Calculated properties

- Zr6ON in R32: DFT (r2SCAN) magnetic moment 0.00 μ_B/atom
- Ca2Ni2Cu in Cmce: r²SCAN+rVV10 magnetic moment 0.00 μ_B/atom
- CrTiTaO6 in P42nm: r²SCAN+U magnetic moment 0.00 μ_B/atom
- SmSbS in P4/nmm: DFT (r2SCAN) (remark: 4f moments left out) magnetic moment 0.00 μ_B/atom